DFT results

With Boltzmann equation in r²SCAN+U, we obtain for rhombohedral NdCr₁₉O₄₈ (R3) (temperature: 150) a mean width of the phonons, as a share of their frequency, at 150 K by the Boltzmann equation in r2SCAN+U of 2.20 %.